First-principles data

Zn segregated at the Σ5 (210)[001] symmetric tilt grain boundary in bcc Mo, replacing Mo at the most compressed boundary site, coverage of one solute atom per 0.89 nm² by DFT (r2SCAN) (remark: this method missed its lab check) → segregation energy relative to a substitutional site in bulk Mo (negative = favorable segregation) -0.44 eV